1. NaBiSn3(PO4)6 (R3, #146): r²SCAN+rVV10 mass per unit volume 4.17 g/cm^3, energy above the convex hull of competing phases 38 meV/atom, cohesive energy of the solid 5.13 eV atom⁻¹
2. Tl2Pb2Te3 (R-3m, #166): r²SCAN+rVV10 V/N 34.4 A^3/atom
3. Os2VGe (Fm-3m), (331) surface: r²SCAN+rVV10 work function Φ 4.54 eV
4. HfTi3C4 (Pm-3m, #221): r2SCAN net magnetization 0.00 Bohr magnetons per atom